Calculated properties

- MoNbRu4Co2 in Pmm2: PBEsol mean density of states in a window of roughly ±0.2 eV centred on E_F 0.935 states/eV per atom
- TaWCo3Cu in No. 160: r²SCAN+rVV10 mean density of states in a window of roughly ±0.2 eV centred on E_F 0.926 states/eV per atom, spin polarization ratio near the Fermi energy -10.49 %, highest spin magnetic moment among all atomic sites 1.863 μ_B